Computed values

Calculations on Pd₉AuZn₂ (space group P4/mmm) with r²SCAN yield an electrons per atom (filled shells, Pd 4d) of 9.4, a band centre from the Fermi level (filled shells, Pd 4d) of -2.51 eV, an electrons per atom (filled shells, Au 5d) of 9.7, a band centre from the Fermi level (filled shells, Au 5d) of -4.17 eV, an electrons per atom (filled shells, Zn 3d) of 10 and a band centre from the Fermi level (filled shells, Zn 3d) of -6.97 eV.